Relaxed structures from a DFT study of Co on Al's site at the threading edge (a-type) dislocation in AlN (P63mc)

They can include metastable forms and reference structures, such as a clean host or a free molecule. Learned potentials proposed many of the starting structures, and made any amorphous part.

The defect in the dipole's cell (Al339CoN340, charge +1, net moment 3 μB), relaxed in r2SCAN:
680
Lattice="26.4386 0 -0.0002 1.6211 26.9622 -0.0001 0 0 9.9566" pbc="T T T"
Al 18.088 19.351 0.012
Al 16.789 22.189 0.006
Al 18.672 24.721 0.008
N 19.841 22.082 1.641
N 9.002 9.063 1.819
N 22.242 16.201 1.839
N 23.634 18.923 1.828
N 22.15 0.141 1.902
N 18.88 0.197 1.904
N 25.448 0.233 1.9
N 2.337 0.406 1.898
N 15.549 0.402 1.901
N 5.66 0.587 1.898
N 12.234 0.594 1.9
N 8.95 0.675 1.9
N 20.544 2.821 1.896
N 23.774 2.818 1.896
N 0.605 2.914 1.896
N 17.295 2.917 1.899
N 3.922 3.085 1.897
N 13.987 3.107 1.899
N 7.282 3.3 1.9
N 10.633 3.319 1.901
N 18.993 5.53 1.893
N 22.17 5.476 1.891
N 25.355 5.505 1.892
N 2.14 5.622 1.896
N 15.786 5.663 1.898
N 5.433 5.838 1.904
N 12.498 5.89 1.905
N 8.989 6.251 1.931
N 20.66 8.195 1.883
N 23.723 8.171 1.882
N 26.78 8.249 1.881
N 17.623 8.312 1.884
N 3.347 8.433 1.878
N 14.644 8.505 1.88
N 6.232 8.722 1.856
N 11.779 8.784 1.854
N 22.207 10.879 1.874
N 25.196 10.91 1.872
N 19.232 10.983 1.877
N 1.708 11.086 1.874
N 16.304 11.192 1.88
N 4.612 11.343 1.87
N 13.399 11.412 1.871
N 7.503 11.61 1.856
N 10.498 11.634 1.856
N 20.748 13.63 1.868
N 23.7 13.563 1.862
N 26.624 13.734 1.869
N 17.856 13.892 1.882
N 3.085 13.995 1.874
N 14.932 14.08 1.878
N 6.008 14.221 1.869
N 9.002 14.31 1.867
N 11.999 14.258 1.871
N 25.128 16.35 1.857
N 19.411 16.597 1.885
N 1.561 16.651 1.875
N 16.466 16.757 1.882
N 4.496 16.862 1.875
N 13.513 16.913 1.879
N 7.49 16.976 1.875
N 10.51 16.992 1.876
N 21.071 19.314 1.893
N 26.39 19.291 1.872
N 18.079 19.41 1.883
N 2.894 19.494 1.878
N 5.918 19.622 1.88
N 15.092 19.563 1.886
N 8.983 19.678 1.881
N 12.05 19.657 1.884
N 24.056 21.759 1.906
N 27.381 22.025 1.895
N 4.172 22.2 1.891
N 16.819 22.167 1.897
N 7.363 22.307 1.889
N 10.53 22.338 1.89
N 13.682 22.288 1.892
N 22.112 24.406 1.911
N 25.478 24.497 1.907
N 2.389 24.701 1.898
N 18.709 24.68 1.91
N 5.685 24.871 1.895
N 15.415 24.859 1.898
N 8.938 24.971 1.895
N 12.169 24.968 1.897
Al 18.31 21.166 2.434
Al 20.349 23.783 2.428
Al 18.906 2.022 2.476
Al 22.158 1.961 2.476
Al 25.428 2.037 2.476
Al 2.297 2.2 2.477
Al 15.601 2.206 2.477
Al 5.631 2.389 2.477
Al 12.273 2.404 2.477
Al 8.957 2.491 2.476
Al 20.57 4.627 2.477
Al 23.768 4.621 2.477
Al 0.552 4.709 2.478
Al 17.362 4.724 2.478
Al 3.823 4.872 2.481
Al 14.097 4.903 2.479
Al 7.172 5.086 2.504
Al 10.731 5.118 2.495
Al 19.105 7.33 2.48
Al 22.186 7.274 2.479
Al 25.277 7.301 2.479
Al 1.912 7.414 2.482
Al 16.058 7.46 2.482
Al 4.918 7.606 2.484
Al 13.078 7.656 2.483
Al 7.76 7.916 2.488
Al 10.272 7.958 2.494
Al 20.692 9.986 2.479
Al 23.712 9.96 2.477
Al 26.722 10.041 2.478
Al 17.705 10.11 2.48
Al 3.244 10.229 2.476
Al 14.771 10.308 2.478
Al 6.146 10.501 2.472
Al 11.873 10.555 2.474
Al 9.006 10.762 2.471
Al 22.21 12.654 2.475
Al 25.206 12.686 2.474
Al 19.236 12.768 2.479
Al 1.709 12.876 2.474
Al 16.33 12.995 2.477
Al 4.614 13.132 2.473
Al 13.41 13.197 2.476
Al 7.525 13.361 2.476
Al 10.488 13.382 2.476
Al 23.722 15.316 2.471
Al 20.733 15.393 2.477
Al 26.644 15.511 2.472
Al 17.878 15.695 2.478
Al 3.093 15.786 2.474
Al 14.941 15.867 2.479
Al 6.022 15.994 2.476
Al 11.989 16.029 2.478
Al 9.002 16.078 2.477
Al 22.244 17.914 2.452
Al 25.106 18.106 2.467
Al 1.491 18.442 2.476
Al 19.529 18.415 2.478
Al 16.534 18.537 2.486
Al 4.442 18.644 2.476
Al 13.54 18.693 2.478
Al 7.463 18.755 2.476
Al 10.508 18.77 2.477
Al 22.754 20.436 2.462
Al 25.861 21.021 2.462
Al 2.623 21.262 2.469
Al 15.202 21.343 2.48
Al 5.799 21.402 2.472
Al 12.086 21.441 2.476
Al 8.952 21.461 2.474
Al 23.855 23.566 2.477
Al 27.219 23.804 2.474
Al 4.081 23.983 2.473
Al 16.996 23.955 2.48
Al 7.332 24.096 2.474
Al 10.547 24.129 2.475
Al 13.755 24.079 2.476
Al 22.135 26.268 2.476
Al 25.444 26.312 2.475
Al 2.335 26.492 2.476
Al 18.787 26.484 2.478
Al 5.654 26.664 2.474
Al 15.466 26.66 2.476
Al 8.938 26.771 2.474
Al 12.191 26.771 2.475
N 7.728 7.831 4.342
N 10.302 7.857 4.343
N 9.01 10.732 4.328
N 23.729 15.291 4.344
N 22.237 17.858 4.31
N 25.093 18.096 4.335
N 18.416 21.199 4.345
N 20.355 23.711 4.345
N 18.903 2.033 4.388
N 22.155 1.972 4.388
N 25.428 2.059 4.386
N 2.298 2.228 4.386
N 15.604 2.223 4.388
N 5.638 2.416 4.391
N 12.275 2.423 4.391
N 8.96 2.511 4.391
N 20.571 4.634 4.381
N 23.766 4.631 4.38
N 0.549 4.726 4.381
N 17.366 4.733 4.383
N 3.821 4.894 4.386
N 14.105 4.917 4.387
N 7.197 5.123 4.393
N 10.728 5.141 4.393
N 19.11 7.324 4.372
N 22.186 7.272 4.372
N 25.273 7.301 4.371
N 1.899 7.407 4.368
N 16.074 7.447 4.37
N 4.889 7.582 4.362
N 13.113 7.627 4.363
N 20.688 9.975 4.367
N 23.712 9.952 4.365
N 26.728 10.028 4.364
N 17.699 10.091 4.368
N 3.251 10.21 4.364
N 14.768 10.286 4.367
N 6.152 10.473 4.354
N 11.871 10.525 4.353
N 22.206 12.64 4.359
N 19.219 12.746 4.364
N 25.217 12.67 4.357
N 1.725 12.857 4.362
N 16.317 12.973 4.369
N 4.631 13.11 4.361
N 13.4 13.178 4.363
N 7.536 13.341 4.351
N 10.484 13.363 4.352
N 20.712 15.364 4.354
N 26.655 15.496 4.356
N 17.866 15.673 4.37
N 3.105 15.767 4.364
N 14.936 15.856 4.37
N 6.032 15.98 4.361
N 11.985 16.018 4.364
N 9.005 16.068 4.361
N 1.48 18.426 4.365
N 19.514 18.376 4.37
N 16.555 18.543 4.378
N 4.439 18.637 4.369
N 13.549 18.69 4.374
N 7.464 18.752 4.369
N 10.512 18.768 4.37
N 22.649 20.534 4.383
N 25.817 21.034 4.393
N 2.605 21.271 4.385
N 5.794 21.411 4.38
N 12.101 21.447 4.38
N 15.242 21.351 4.385
N 8.956 21.469 4.378
N 23.829 23.594 4.403
N 27.207 23.828 4.391
N 4.077 24.006 4.386
N 17.02 23.963 4.394
N 7.334 24.114 4.384
N 10.554 24.142 4.384
N 13.769 24.09 4.387
N 22.123 26.265 4.396
N 25.439 26.335 4.392
N 2.334 26.521 4.388
N 18.794 26.491 4.389
N 5.657 26.691 4.387
N 15.473 26.677 4.39
N 8.943 26.792 4.387
N 12.197 26.788 4.388
Al 5.423 5.849 4.941
Al 12.511 5.899 4.938
Al 8.992 6.311 4.862
Al 9.005 9.005 4.941
Al 18.881 0.237 4.968
Al 22.159 0.17 4.965
Al 25.457 0.266 4.964
Al 2.342 0.439 4.965
Al 15.541 0.438 4.968
Al 5.662 0.614 4.963
Al 12.228 0.62 4.964
Al 8.948 0.697 4.962
Al 20.546 2.846 4.964
Al 23.78 2.842 4.963
Al 0.609 2.942 4.962
Al 17.294 2.946 4.963
Al 3.923 3.114 4.96
Al 13.985 3.135 4.96
Al 7.283 3.331 4.954
Al 10.631 3.345 4.954
Al 18.998 5.542 4.961
Al 22.173 5.489 4.962
Al 25.354 5.519 4.961
Al 2.133 5.637 4.957
Al 15.796 5.675 4.956
Al 20.662 8.192 4.965
Al 23.724 8.171 4.964
Al 26.779 8.246 4.964
Al 17.626 8.303 4.965
Al 3.342 8.421 4.964
Al 14.651 8.488 4.964
Al 6.236 8.69 4.955
Al 11.775 8.745 4.955
Al 22.207 10.867 4.967
Al 25.204 10.898 4.966
Al 19.223 10.965 4.968
Al 1.72 11.069 4.964
Al 16.294 11.168 4.965
Al 4.626 11.32 4.961
Al 13.387 11.387 4.964
Al 7.517 11.581 4.96
Al 10.489 11.604 4.961
Al 23.709 13.542 4.966
Al 20.737 13.603 4.969
Al 26.639 13.716 4.963
Al 17.841 13.86 4.966
Al 3.104 13.971 4.963
Al 14.917 14.055 4.967
Al 6.024 14.199 4.963
Al 11.986 14.236 4.965
Al 9.003 14.293 4.962
Al 22.243 16.167 4.962
Al 25.131 16.333 4.962
Al 19.402 16.543 4.968
Al 1.572 16.627 4.964
Al 16.46 16.733 4.973
Al 4.506 16.843 4.966
Al 13.502 16.894 4.97
Al 7.492 16.964 4.966
Al 10.505 16.979 4.967
Al 23.589 18.905 4.953
Al 21.109 19.132 4.995
Al 26.363 19.265 4.971
Al 18.11 19.391 4.978
Al 2.88 19.48 4.971
Al 15.094 19.549 4.977
Al 5.913 19.617 4.969
Al 8.98 19.674 4.968
Al 12.048 19.65 4.97
Al 24.044 21.764 4.968
Al 27.371 22.036 4.968
Al 4.167 22.212 4.968
Al 16.837 22.174 4.971
Al 7.361 22.318 4.967
Al 10.53 22.345 4.968
Al 13.686 22.294 4.972
Al 22.138 24.438 4.961
Al 25.49 24.529 4.969
Al 2.392 24.729 4.967
Al 18.696 24.72 4.969
Al 5.687 24.894 4.966
Al 15.405 24.885 4.972
Al 8.938 24.989 4.965
Al 12.165 24.986 4.967
Al 19.869 22.098 5.103
N 6.232 8.722 6.834
N 11.779 8.784 6.833
N 9.002 9.063 6.798
N 4.612 11.343 6.848
N 13.399 11.412 6.849
N 7.503 11.61 6.834
N 10.498 11.634 6.834
N 20.748 13.628 6.846
N 23.702 13.56 6.84
N 26.624 13.734 6.847
N 6.008 14.221 6.847
N 9.002 14.31 6.846
N 11.999 14.259 6.849
N 22.245 16.194 6.818
N 25.127 16.352 6.835
N 23.633 18.932 6.808
N 22.149 0.141 6.88
N 18.881 0.203 6.885
N 25.447 0.232 6.879
N 2.337 0.406 6.876
N 15.55 0.403 6.88
N 5.66 0.587 6.877
N 12.235 0.593 6.879
N 8.95 0.675 6.878
N 20.543 2.823 6.875
N 23.774 2.818 6.874
N 0.605 2.914 6.875
N 17.296 2.918 6.878
N 3.922 3.084 6.876
N 13.987 3.107 6.877
N 7.283 3.3 6.879
N 10.633 3.319 6.879
N 18.993 5.53 6.872
N 22.17 5.476 6.869
N 25.355 5.505 6.87
N 2.14 5.622 6.874
N 15.786 5.663 6.877
N 5.433 5.838 6.882
N 12.498 5.89 6.884
N 8.989 6.251 6.909
N 20.66 8.195 6.861
N 23.723 8.171 6.86
N 26.78 8.249 6.859
N 17.623 8.312 6.862
N 3.347 8.433 6.857
N 14.644 8.505 6.858
N 22.207 10.878 6.852
N 25.196 10.909 6.851
N 19.231 10.982 6.856
N 1.708 11.086 6.853
N 16.303 11.192 6.859
N 17.854 13.889 6.861
N 3.086 13.995 6.852
N 14.932 14.08 6.856
N 19.406 16.587 6.865
N 1.562 16.651 6.853
N 16.467 16.759 6.86
N 4.497 16.862 6.853
N 13.512 16.913 6.857
N 7.49 16.976 6.853
N 10.51 16.992 6.854
N 21.074 19.244 6.865
N 26.392 19.292 6.851
N 18.089 19.423 6.861
N 2.894 19.494 6.856
N 5.919 19.622 6.858
N 15.094 19.563 6.865
N 8.983 19.678 6.86
N 12.051 19.657 6.862
N 24.049 21.76 6.885
N 19.951 22.02 6.892
N 27.379 22.025 6.873
N 4.172 22.2 6.869
N 16.845 22.157 6.87
N 7.364 22.307 6.868
N 10.532 22.337 6.868
N 13.689 22.286 6.87
N 22.102 24.408 6.89
N 25.476 24.497 6.886
N 2.388 24.7 6.876
N 18.723 24.684 6.881
N 5.685 24.871 6.873
N 15.419 24.857 6.878
N 8.939 24.971 6.873
N 12.171 24.967 6.875
Al 9.006 10.762 7.449
Al 23.725 15.312 7.45
Al 22.253 17.903 7.442
Al 25.105 18.111 7.444
Al 22.717 20.445 7.44
Al 25.855 21.021 7.441
Al 18.377 21.186 7.422
Al 2.621 21.262 7.447
Al 20.348 23.729 7.429
Al 17.01 23.95 7.444
Al 22.131 26.263 7.449
Al 18.906 2.023 7.456
Al 22.158 1.96 7.453
Al 25.428 2.037 7.454
Al 2.297 2.2 7.455
Al 15.602 2.206 7.455
Al 5.631 2.388 7.455
Al 12.274 2.403 7.454
Al 8.957 2.49 7.454
Al 20.571 4.628 7.455
Al 23.768 4.621 7.455
Al 0.552 4.709 7.456
Al 17.362 4.724 7.456
Al 3.824 4.872 7.459
Al 14.097 4.903 7.458
Al 7.172 5.086 7.482
Al 10.731 5.118 7.473
Al 19.105 7.33 7.459
Al 22.186 7.274 7.457
Al 25.277 7.301 7.457
Al 1.912 7.414 7.46
Al 16.058 7.461 7.461
Al 4.918 7.605 7.462
Al 13.078 7.656 7.462
Al 7.76 7.916 7.466
Al 10.272 7.958 7.472
Al 20.692 9.986 7.457
Al 23.712 9.96 7.455
Al 26.723 10.041 7.456
Al 17.705 10.11 7.459
Al 3.244 10.229 7.455
Al 14.771 10.308 7.456
Al 6.146 10.501 7.45
Al 11.873 10.556 7.452
Al 22.21 12.653 7.453
Al 25.207 12.685 7.453
Al 19.236 12.767 7.457
Al 1.709 12.876 7.452
Al 16.329 12.994 7.456
Al 4.614 13.132 7.452
Al 13.41 13.197 7.454
Al 7.525 13.361 7.454
Al 10.488 13.382 7.455
Al 20.734 15.391 7.455
Al 26.644 15.512 7.45
Al 17.875 15.692 7.459
Al 3.093 15.786 7.453
Al 14.941 15.868 7.456
Al 6.022 15.994 7.455
Al 11.989 16.029 7.456
Al 9.002 16.078 7.455
Al 1.491 18.442 7.454
Al 19.527 18.405 7.46
Al 16.543 18.544 7.456
Al 4.443 18.644 7.454
Al 13.542 18.694 7.457
Al 7.464 18.755 7.454
Al 10.509 18.771 7.455
Al 15.219 21.346 7.451
Al 5.799 21.402 7.45
Al 12.09 21.441 7.453
Al 8.953 21.461 7.452
Al 23.845 23.568 7.45
Al 27.217 23.804 7.451
Al 4.08 23.983 7.451
Al 7.332 24.096 7.452
Al 10.548 24.128 7.453
Al 13.759 24.077 7.453
Al 25.443 26.312 7.453
Al 2.335 26.492 7.454
Al 18.79 26.478 7.454
Al 5.654 26.664 7.453
Al 15.469 26.659 7.453
Al 8.938 26.771 7.453
Al 12.192 26.77 7.453
N 25.273 7.301 9.349
N 1.899 7.408 9.347
N 16.074 7.447 9.349
N 4.889 7.582 9.34
N 13.113 7.627 9.341
N 7.728 7.831 9.32
N 10.302 7.857 9.322
N 20.688 9.975 9.345
N 23.712 9.952 9.343
N 26.728 10.028 9.342
N 17.699 10.092 9.346
N 3.251 10.21 9.342
N 14.769 10.286 9.345
N 6.153 10.473 9.332
N 11.871 10.525 9.332
N 9.009 10.731 9.306
N 22.206 12.641 9.338
N 19.219 12.747 9.343
N 25.217 12.671 9.336
N 1.725 12.857 9.34
N 16.318 12.974 9.348
N 4.631 13.11 9.339
N 13.399 13.176 9.341
N 7.536 13.341 9.329
N 10.483 13.362 9.33
N 23.727 15.294 9.323
N 20.713 15.364 9.332
N 26.656 15.494 9.334
N 3.105 15.767 9.342
N 14.932 15.851 9.347
N 6.031 15.98 9.339
N 11.984 16.017 9.342
N 9.004 16.067 9.339
N 22.221 17.868 9.305
N 25.097 18.091 9.312
N 1.482 18.426 9.344
N 4.44 18.636 9.347
N 7.463 18.752 9.347
N 10.509 18.768 9.349
N 18.903 2.031 9.368
N 22.157 1.975 9.365
N 25.428 2.06 9.364
N 2.298 2.228 9.364
N 15.603 2.225 9.366
N 5.638 2.416 9.369
N 12.274 2.424 9.37
N 8.96 2.512 9.37
N 20.571 4.634 9.36
N 23.767 4.632 9.359
N 0.549 4.726 9.359
N 17.366 4.733 9.362
N 3.821 4.894 9.364
N 14.105 4.918 9.365
N 7.197 5.123 9.371
N 10.728 5.142 9.372
N 19.11 7.325 9.351
N 22.185 7.273 9.35
N 17.869 15.676 9.352
N 19.519 18.392 9.355
N 16.54 18.53 9.352
N 13.543 18.688 9.352
N 22.69 20.512 9.357
N 25.826 21.035 9.372
N 18.305 21.156 9.373
N 2.607 21.271 9.363
N 5.794 21.411 9.358
N 12.093 21.447 9.357
N 15.22 21.351 9.36
N 8.954 21.469 9.356
N 23.837 23.594 9.381
N 20.375 23.807 9.4
N 27.21 23.829 9.368
N 4.078 24.006 9.364
N 17.008 23.964 9.367
N 7.334 24.114 9.362
N 10.552 24.143 9.362
N 13.764 24.091 9.365
N 22.132 26.273 9.373
N 25.441 26.336 9.37
N 2.335 26.521 9.366
N 18.786 26.49 9.37
N 5.657 26.692 9.366
N 15.47 26.68 9.368
N 8.943 26.792 9.365
N 12.195 26.789 9.366
Al 8.992 6.311 9.84
Al 18.879 0.231 9.942
Al 22.164 0.176 9.941
Al 25.458 0.266 9.942
Al 2.342 0.439 9.943
Al 15.538 0.44 9.944
Al 5.662 0.614 9.941
Al 12.226 0.622 9.942
Al 8.947 0.697 9.94
Al 20.546 2.845 9.942
Al 23.781 2.844 9.941
Al 0.61 2.943 9.94
Al 17.294 2.946 9.941
Al 3.923 3.115 9.939
Al 13.984 3.136 9.938
Al 7.283 3.331 9.933
Al 10.63 3.346 9.932
Al 18.998 5.542 9.94
Al 22.173 5.489 9.941
Al 25.355 5.52 9.939
Al 2.133 5.638 9.935
Al 15.796 5.675 9.934
Al 5.423 5.85 9.919
Al 12.511 5.9 9.916
Al 20.662 8.192 9.943
Al 23.724 8.171 9.943
Al 26.779 8.246 9.942
Al 17.626 8.303 9.944
Al 3.342 8.421 9.942
Al 14.651 8.488 9.942
Al 6.236 8.69 9.933
Al 11.775 8.745 9.934
Al 9.004 9.005 9.919
Al 22.207 10.867 9.945
Al 25.204 10.898 9.944
Al 19.223 10.965 9.946
Al 1.72 11.069 9.942
Al 16.294 11.169 9.944
Al 4.626 11.32 9.94
Al 13.387 11.386 9.942
Al 7.516 11.581 9.938
Al 10.488 11.604 9.939
Al 23.708 13.544 9.944
Al 20.737 13.605 9.947
Al 26.64 13.715 9.942
Al 17.842 13.861 9.944
Al 3.104 13.971 9.941
Al 14.916 14.052 9.946
Al 6.024 14.199 9.941
Al 11.985 14.236 9.944
Al 9.002 14.292 9.941
Al 22.24 16.174 9.94
Al 25.132 16.331 9.94
Al 1.572 16.626 9.942
Al 19.409 16.553 9.942
Al 4.505 16.843 9.945
Al 13.501 16.893 9.948
Al 7.492 16.964 9.944
Al 10.504 16.979 9.945
Al 23.592 18.901 9.922
Al 26.364 19.264 9.947
Al 2.881 19.48 9.949
Al 5.913 19.617 9.947
Al 12.045 19.65 9.948
Al 8.978 19.674 9.946
Al 24.048 21.754 9.936
Al 27.374 22.036 9.945
Al 4.168 22.212 9.946
Co 19.744 22.158 9.875
Al 7.36 22.318 9.945
Al 10.526 22.345 9.946
Al 13.673 22.295 9.948
Al 25.495 24.529 9.945
Al 2.393 24.73 9.945
Al 5.687 24.895 9.944
Al 15.399 24.89 9.945
Al 8.937 24.99 9.944
Al 12.162 24.987 9.945
Al 16.455 16.725 9.95
Al 21.118 19.215 9.952
Al 15.087 19.548 9.952
Al 22.178 24.456 9.953
